Calculated properties

- reaction Ru(cymene)(chd)* → Ru(cyclo[C(C(CH3)2)CHCHC(CH3)CHCH])(chd)* + H* on Ru(0001), chd: 1,3-cyclohexadiene, cymene: p-cymene: harmonic transition-state theory on rev-vdW-DF2 (remark: this method missed its lab check on barriers) log₁₀ of the forward rate constant kf (s⁻¹) at 200 °C 11.4, log₁₀ of the forward rate constant kf (s⁻¹) at 300 °C 11.7, log₁₀ of the forward rate constant kf (s⁻¹) at 400 °C 11.9, base-10 logarithm of the reactive sticking coefficient at 300 °C 0.0
- elementary step CO2* → CO* + O* on CO-precovered Rh(111) (6.0 CO/nm²), cell cross-section 1.01 nm^2: harmonic transition-state theory on rev-vdW-DF2 (remark: this method missed its lab check on clean surfaces' barriers) log₁₀ of the forward rate constant kf (s⁻¹) at 200 °C 2.7, log₁₀ of the forward rate constant kf (s⁻¹) at 300 °C 4.2, log₁₀ of the forward rate constant kf (s⁻¹) at 400 °C 5.3, common logarithm of the rate constant of the back reaction in s⁻¹ per site, at 300 °C and unit coverages 2.7, log10 of the reactive sticking coefficient at 300 °C, neglecting site blocking by the layer -7.6